Computed values

When gaseous GaCl2(NEtMe)⁺ (doublet, cation of: dichloro(ethylmethylamido)gallium) is calculated with ωB97X-D3(BJ), the Ga-Cl distance (center to ligand) is 2.075 Å, the Ga-N distance is 1.957 Å, the Cl-Ga-Cl angle is 134 degrees and the Cl-Ga-N angle is 113 degrees.
When gaseous GaCl2(OH2)⁺ (singlet, cation of: aquadichlorogallium) is calculated with ωB97X-D3(BJ), the Ga-Cl distance (center to ligand) is 2.055 Å, the Ga-O distance is 1.963 Å, the Cl-Ga-Cl angle is 149 degrees and the Cl-Ga-O angle is 106 degrees.
We ran ωB97X-D3(BJ) on gaseous GaCl(NH2) (name: amidochlorogallium) and found that its Ga-Cl distance is 2.166 Å, its Ga-N distance is 1.826 Å and its Cl-Ga-N angle is 115 degrees.
We ran ωB97X-D3(BJ) on gaseous GaCl2(OtBu)⁻ (doublet, anion of: (tert-butoxo)dichlorogallium) and found that its Ga-Cl distance (center to ligand) is 2.273 Å, its Ga-O distance is 1.845 Å, its Cl-Ga-Cl angle is 106 degrees, its smallest Cl-Ga-O angle is 109 degrees and its largest Cl-Ga-O angle is 111 degrees.